First-principles data

[PBEsol] pristine Ir(111), band of the symmetric Ir-O stretch of OH bonded to two Ir (one mode per cell) at the reacting site before the step OH* → O* + H* (earlier: OH is adsorbed alone), 1.0 nm² surface cell (remark: such values missed their lab check in r2SCAN+rVV10): harm. freq. = 437 cm^-1
[HSE06 ΔSCF on r2SCAN+rVV10 geometries] bare InP(110), W atom (in F5W; bonded to 5 F, and to P of the surface) of the adsorbed product of the step WF6 → WF5* + F*, coverage 0.68 per nm² (remark: not checked against measurements; the product may have lower forms; less sure, as electrons probably drifted into a level that the hole pulls down; less sure for a transition metal in a compound): tungsten 4f7/2 core-electron binding energy shift (ΔCEBE) from W bonded to 6 F in gaseous WF6 = -5.65 eV
[DD-RSH-CAM] 3R-molybdenum(IV) sulfide, point defect F_S, 3a site, CN = 3 (Mo), d_avg = 2.40 Å (remark: a charge may not be stable; this method missed its lab check): lowest value of q among the stable charge states = -1 e
[rev-vdW-DF2//r2SCAN+rVV10] β-Si3N4(0001) terminated with 6.0 NH2 and 6.0 NH groups per nm², reaction N-Zr(C5H5)(NMe2)2* + NH3 + NH3 → N-Zr(C5H5)(NH2)(NMe2)* + HNMe2 + NH3 (co-reactant's ligand exchange; following N-H* + ZrCp(NMe2)3 → N-Zr(C5H5)(NMe2)2* + HNMe2; the grafted Zr is bonded to one NH of the surface), cell area 1.50 nm² (remark: r2SCAN+rVV10 missed its lab check on barriers): intrinsic activation energy (adsorbed state to transition state) = 0.69 eV, TS energy relative to isolated reactants = 0.12 eV, backward activation energy from the adsorbed product complex = 0.41 eV, overall E_a (max. rise from any state to a later state, incl. desorption) = 0.80 eV
[harmonic transition-state theory on RPBE//rev-vdW-DF2] the reaction Si3H8* → SiH3SiHSiH3* + H* on Si-terminated tetragonal MoSi2(112) precovered with 3.6 (Cp) per nm², 1.65 nm² cell (remark: the layer rearranges into a higher form than its reference, and a lower one may exist; the barrier may be too high, as the path starts above the reactants' lowest state; the search may have missed a lower arrangement of the layer): log10 of the reverse rate constant in s⁻¹ at 300 °C, per site at unit coverages = 4.0
[ωB97X-D3(BJ)] the transition state of the gas-phase ligand exchange GeH2Cl2 + BH3 → GeH3Cl + BH2Cl, singlet path: Ge-Cl distance (breaking bond) = 2.35 angstrom, Mayer bond order for the Ge-Cl bond being cleaved = 0.58, B-H distance (breaking bond) = 1.25 angstrom, Mayer bond order for the B-H bond being cleaved = 0.63, forming Ge–H bond length = 1.86 angstrom, Mayer bond order of the forming Ge-H bond = 0.31
[detailed balance with unit sticking on rev-vdW-DF2] NiI2 adsorbed on Al-terminated NiAl(100) (remark: this method missed its lab check on binding energies): log10(k_d/s⁻¹) for desorption at 200 °C = -40.4, log10(k_d/s⁻¹) for desorption at 300 °C = -30.3, log10(k_d/s⁻¹) for desorption at 400 °C = -23.3
[HSE06] wurtzite GaN (P63mc), Ca on Ga's site next to In on Ga's site, charge 0, spin 1/2, about C1 symmetry, nucleus: N with 3 Ga at 1.95 to 1.98 Å and 1 Ca at 2.26 Å, with the most spin: ¹⁴N HFC principal value A_ii (lowest in magnitude) = -7.55 MHz, ¹⁴N principal hyperfine coupling constant (middle by magnitude) = -7.61 MHz, ¹⁴N hyperfine A-tensor eigenvalue with the largest absolute value = 101 MHz, part of the ¹⁴N hyperfine constant a_iso due to core-electron spin polarization = -36.8 MHz
[PBEsol] H/Si(111) at 1 ML coverage (one H atop each surface Si), band of the skeletal bend at Mo bonded to Cl, two O and Si (mixed with the motion of the slab's own bonds; one mode per cell) at the reacting site after the step Si-H* + MoO2Cl2 → Si-MoO2Cl* + HCl, 1.2 nm² surface cell (remark: the product may have lower forms; less sure, as it couples to atoms that were held): harm. freq. = 313 cm^-1
[r2SCAN+rVV10] layered hexagonal (held flat) ZnO with Li on 8.33% of the cation sites and Al on 8.33% of the cation sites, stress-free, one quasi-random Zn40Li4Al4O48 cell: volume per cation = 21.83 Å^3, c/a ratio = 1.295
[HSE06] ordered Mg0.5Zn0.5O (Pmc21, #26), point defect Zr_Zn, atomically ordered alloy, each species in equilibrium with its pure elemental phase (remark: a hybrid suits this metal reservoir poorly; not checked against measurements): ΔH_f (E_F = E_VBM + E_g/2) = -4.88 eV, favoured charge state with the Fermi energy at the middle of the band gap = 2 e, formation energy (charge +2, Fermi level at VBM) = -8.75 eV
[PBEsol ΔSCF on r2SCAN geometries] Pt(111)/m-HfO2(010)/Pt(111) MIM stack, Hf atom (bonded to 5 O at 1.99 to 2.25 Å, 1 F at 2.11 Å and 1 Pt at 3.20 Å; bonded to the added F; 3.0 Å into the monoclinic HfO2(010) from the electrode's outer plane) at F on O's site (2.4 Å into the monoclinic HfO2(010) from the electrode's outer plane) in a stack (remark: atoms' shifts narrowly missed their lab check; one small model of the interface; the frozen core made Hf's shifts 21% too large in test molecules): Hf 4f chemical shift relative to the same atom in the absence of the defect = 0.34 eV, Hf 4f chemical shift due to initial-state effects, relative to the same atom in the defect-free system = 0.29 eV, core-hole screening contribution to the Hf 4f shift with respect to the same atom in the absence of the defect = 0.05 eV
[LDA on r2SCAN+rVV10 geometries] isolated slab with 5 metal-atom layers built from bulk antipolar Pbca ZrO2 in the (211) orientation, ε_∥ = +3% (biaxial), both faces clean, (hkl) in the 10.1 × 5.3 × 5.1 Å setting (remark: not checked against measurements; it may have no barrier to the lower form; only metastable): surface formation energy (mean of both faces, relative to the equally strained crystal) = 1.38 J/m2, ΔE vs. unstrained bulk m-phase (P21/c) = 551.3 meV per cation, absolute electrostatic potential energy difference between the vacuum regions on either side of the slab = 0.00 eV
[r2SCAN+rVV10] tetragonal (P42/nmc) Hf0.5Zr0.5O2 with Sr on 3.12% of the cation sites and compensating vacancies on 1.56% of the O sites, clamped to the polar phase's (001) plane at -3% biaxial strain, in its own lowest orientation, one quasi-random Zr16Hf15SrO63 cell: mean Hf bond length = 2.115 angstrom
[HSE06 on r2SCAN+rVV10 geometries] polar Pca2₁ ZrO2 containing Ga on 6.25% of cation sites together with compensating O-site vacancies on 1.56% of O sites, in-plane cell vectors of the polar phase's (111) plane scaled by +2% biaxial strain, own orientation of lowest energy, one special quasi-random Zr30Ga2O63 cell (remark: not checked against measurements): total energy difference with respect to the Pca2_1 ferroelectric film = 0.0 meV per formula unit
[PBEsol on HSE06 geometries] wurtzite zinc monoxide, Cu_Zn-N_O pair, charge +3, spin 1/2, about Cs symmetry, nucleus: O with 1 N at 1.25 Å, 1.25 Å from the atom with the most spin (remark: may be spin-contaminated): isotropic ¹⁷O HFCC = -9.69 MHz, ¹⁷O dipolar hyperfine coupling T (A∥ = a_iso + 2T) = 24.3 MHz, ¹⁷O NQCC = -6.65 MHz, integrated spin magnetization in the atom's Voronoi volume = 0.271 electrons
[HSE06-D3(BJ)//r2SCAN+rVV10] InSb(110) surface without adsorbates, reaction Sb(CH3)3(g) → Sb(CH3)2* + CH3* (dissociative adsorption; Sb(CH3)2 goes to the Sb atom and CH3 to the In atom) at two bonded surface atoms (bare In and bare Sb), 1.80 nm² supercell (remark: r2SCAN+rVV10 missed its lab check on barriers): ΔE‡ (from the adsorbed state) = 1.92 eV, E_TS relative to separated reactants = 0.68 eV, reverse barrier = 1.86 eV
[HSE06] monoclinic hafnium dioxide, C_O-Ta_Hf pair, ground-state configuration in each charge state (remark: the supercell may bias an open shell's anisotropy; not checked against measurements): minimum eigenvalue of the elastic dipole tensor P(q = +2), electron chemical potential at the VBM (positive for a defect that expands the host) = -3.3 eV, elastic dipole tensor, middle principal component, q = +2, E_F at VBM, positive if the defect expands the lattice = 2.0 eV, largest elastic dipole eigenvalue at charge +2, Fermi energy at the valence-band maximum (positive if the lattice expands) = 6.1 eV
[HSE06] ordered Sc0.125Al0.875N (Cm, #8), point defect Mn_Sc, ordered alloy (remark: this method missed its lab check): highest stable charge q = 2 e, lowest value of q among the stable charge states = -1 e
[rev-vdW-DF2//r2SCAN+rVV10] bare beta-Ga2O3(010), reaction GaCl3(CH3CN)* + 3 H* (on O) → Ga vacancy holding 3 H + GaCl3(CH3CN)(g) at a top Ga atom (originally bonded to 3 O), 1.37 nm² supercell (remark: not checked against measurements; a state may be metastable; the surface is metastable, as it has a lower form): etch product desorption energy = 2.59 eV
[r2SCAN] near-interface Si dangling bond with three C back-bonds at SiO2 on both polar faces of 4H-SiC, in model 3, 0.6 Å into the 4H-SiC from interface 1, the Si face, (0001), of 4H-SiC against SiO2, total charge 0, reaction: Si• + NH3 → Si-NH2 + H (remark: one path at one site in one model; the bonds that change differ from those named; the released atom ends up bonded, not free; only H's modes are counted; not checked against measurements): ZPE(TS) − ZPE(initial state), H isotope = -0.201 eV, forward-barrier shift from zero-point motion with deuterium = -0.142 eV, ΔE_ZPE,rev (H) = -0.098 eV, zero-point correction to the reverse barrier with deuterium = -0.069 eV, zero-point energy contribution to ΔE of reaction, with hydrogen = -0.103 eV, ΔE_ZPE (reaction, D) = -0.073 eV
[r2SCAN+rVV10//rev-vdW-DF2] reaction Ru(tmm)(CO)3* + O* → Ru(tmm)(CO)2* + CO2* on Ru(10-15) precovered with 8.9 O per nm², 1.69 nm² cell, tmm: trimethylenemethane (remark: the same calculation in rev-vdW-DF2 missed its lab check on clean surfaces' barriers; the layer rearranges into a higher form than its reference, and a lower one may exist; an adsorbed state may be short-lived; the layer rearranges into a lower form than its reference; the layer has a lower arrangement that the search missed; the barrier may be far too high, as the path may not begin at the reactant's lowest pose; the search may have missed a lower arrangement of the layer; the barrier may be too low, as DFT didn't follow the whole path; DFT didn't follow the whole path): activation barrier with respect to the separately adsorbed reactants = 1.69 eV
[rev-vdW-DF2] clean rhodium (111) surface, ordered monolayer of the carboxylic acid C13H10O2 (R-COOH → RCOO* + ½ H2, R = biphenyl-4-yl), 3.22 molecules per square nanometre, with 1 in the computational cell (remark: this kind of calculation missed its lab check; such tilts were far too large): θ_tilt of the chains (vs surface normal) = 41 degrees
[r2SCAN ΔSCF on r2SCAN+rVV10 geometries] α-cristobalite SiO2(101) with 4.9 OCH3 per nm², Cl atom (in BCl2; bonded to B; one of 2 alike) of reacted BCl3 (split into BCl2 (on O) and CH3Cl (with CH3 from the slab, with no bond to the surface)), coverage 0.61 per nm² (remark: its lab check passed, but had no case like this; other products may be lower): Cl 2p3/2 binding energy (referenced to the vacuum level of the adsorbate-free surface, calibrated to one measured line) = 204.79 eV